Simulation summary

| crystal | system | method | remark | result |
|---|---|---|---|---|
| the gas-phase reaction cyclo[CH2CHCHCH2CHCHCHCH] → cyclo[CH2CHCHCHCHCHCHCH] + H | - | r2SCAN-D4//PBE0-D3(BJ) | - | ΔrH(298 K) 273.6 kJ/mol |
| vapor-phase ligand metathesis of BBr3 with Al(CH3)3 giving BBr2CH3 and Al(CH3)2Br | - | ωB97M-V//ωB97X-D3(BJ) | not checked against measurements | ΔrH(298 K) -125.5 kJ/mol; reaction free energy ΔG at 100 °C and 1 bar -130.7 kJ/mol; reaction free energy ΔG at 200 °C and 1 bar -131.9 kJ/mol; reaction free energy ΔG at 300 °C and 1 bar -133.1 kJ/mol; reaction free energy ΔG at 400 °C and 1 bar -134.3 kJ/mol |
| gas-phase reaction HfCpCl3 + cyclo[NHSiH2NHSiH2] → Hf(cyclo[NSiH2NHSiH2])Cl3 + CpH | second reactant: a molecular model of a silazane ring of two Si; surface modeled: silicon nitride | ωB97M-V//ωB97X-D3(BJ) | not checked against measurements; a structure keeps a stray imaginary mode | ΔrH(298 K) 67.2 kJ/mol; reaction free energy ΔG at 100 °C and 1 bar 62.8 kJ/mol; reaction free energy ΔG at 200 °C and 1 bar 62.4 kJ/mol; reaction free energy ΔG at 300 °C and 1 bar 62.3 kJ/mol; reaction free energy ΔG at 400 °C and 1 bar 62.3 kJ/mol |
| gas-phase reaction Ta(NtBu)(OtBu)3 → Ta(NtBu)(OH)(OtBu)2 + Me2C=CH2 | - | ωB97M-V//PBE0-D3(BJ) | not checked against measurements | ΔH_rxn at 298 K 78.2 kJ/mol; free energy change ΔG for the reaction at 298 K, 1 bar 18 kJ/mol; free energy change ΔG for the reaction at 500 K, 1 bar -26 kJ/mol; free energy change ΔG for the reaction at 700 K, 1 bar -70 kJ/mol |
| gas-phase reaction Ge2H6 + H2O → GeH2(GeH3)(OH) + H2 | - | r2SCAN-D4//PBE0-D3(BJ) | not checked against measurements | ΔH_rxn at 298 K -4.2 kJ/mol |
| gas-phase oxidative addition MoCp2 + H2O → MoHCp2(OH) | - | PW6B95-D3(BJ)//ωB97X-D3(BJ) | the same calculation in ωB97M-V missed its lab check on transition metals' reaction enthalpies | ΔrH(298 K) -76.1 kJ/mol |
| gas-phase reaction NH3 + Si(O)(OSiH3)2 → Si(OH)(NH2)(OSiH3)2 | second reactant: a molecular model of a silanone, which is an Si=O; surface modeled: silica | PW6B95-D3(BJ)//ωB97X-D3(BJ) | not checked against measurements | ΔrH(298 K) -250.8 kJ/mol |
| gas-phase insertion reaction of SiCl2 with HfF4 giving Hf(SiCl2F)F3 | - | CCSD(T)//ωB97X-D3(BJ) | the same calculation in ωB97M-V missed its lab check on transition metals' reaction enthalpies | ΔrH(298 K) -57.8 kJ/mol |